Computed values

| Formula | Space group | Method | Remark | Magnetic moment [μB/atom] |
|---|---|---|---|---|
| BaNd2Ir2H12Te | C2/m, monoclinic | r²SCAN | 4f moments left out | 0.00 |
| BaPt8HgSi8 | P4/m | r²SCAN | - | 0.00 |
| Sc3TiC2 | P63/mmc, hexagonal | r²SCAN | the magnetic order is undecided | 0.11 |
| La2Y68Hf3Mo11O144 | P1, triclinic | r²SCAN | - | 0.00 |
| Ti2Co | Fd-3m, cubic | PBEsol | - | 0.00 |
| lithium gallate | I-42d, tetragonal | HSE06 | - | 0.00 |
| wurtzite beryllium selenide | - | r²SCAN | - | 0.00 |
| B1 sodium fluoride | - | r²SCAN | - | 0.00 |
| CdGeAs2 | Pna21 | r²SCAN | - | 0.00 |
| Ca2PdSn(SO4)6 | R3, rhombohedral | HSEsol | - | 0.00 |
| K2AgCu2SeS2 | Cmcm, orthorhombic | r²SCAN+rVV10 | - | 0.00 |
| YNiGa3Ge | I4mm, tetragonal | r²SCAN | - | 0.00 |
| Cd3(OH)BrCl4 | R-3m | HSE06+D3 | - | 0.00 |
| Sc2Ru | I4/mmm, tetragonal | r²SCAN | - | 0.00 |
| TlCoFe2Te3 | P21/m, monoclinic | r²SCAN | - | 1.01 |
| alpha-AgVO3 | C2/c | r²SCAN+rVV10 | - | 0.00 |
| Ba4CaSiOTe2 | I4/mcm, tetragonal | r²SCAN+rVV10 | - | 0.00 |
| Co2IrP3I5F9 | C2, monoclinic | r²SCAN | - | 0.00 |
| HfTiSi4 | Amm2, orthorhombic | r²SCAN | - | 0.00 |
| ScTiSb | P4/nmm, tetragonal | r²SCAN+rVV10 | - | 0.00 |
| SrAg2GeS4 | P3221, trigonal | HSE06+D3 | - | 0.00 |
| Pt4B | P4/nmm, tetragonal | r²SCAN | - | 0.00 |
| Cu5NiMn6O16 | C2221, orthorhombic | r²SCAN+U | - | 0.54 |
| In4SeS3 | Pmn21, orthorhombic | r²SCAN+rVV10 | - | 0.00 |
| BaLa2SnOS | P4/nmm, tetragonal | r²SCAN+rVV10 | - | 0.00 |
| L12 MgPt3 | - | r²SCAN+rVV10 | - | 0.00 |
| cubic SrSnO3 | Pm-3m | HSE06 | - | 0.00 |
| BaTm2Se4 | Pnma, orthorhombic | r²SCAN+rVV10 | 4f moments left out | 0.00 |
| W4SiB4 | Immm, orthorhombic | r²SCAN | - | 0.00 |
| K3LiMo3Se5 | P-1, triclinic | r²SCAN | - | 0.00 |
| CsBaZr2O6 | Fm-3m, cubic | r²SCAN | - | 0.10 |
| Ta4SeS | P4mm, tetragonal | r²SCAN+rVV10 | - | 0.00 |